DFT results

crystal	symmetry	theory	⟨q_Bader⟩(Bi) [e]	mean net Bader charge per curium atom [e]	⟨q_Bader⟩(Ru) [e]	⟨q_Bader⟩(O) [e]
Bi3CmRu4O14	R-3m	r2SCAN meta-GGA	1.99	2.16	1.86	-1.11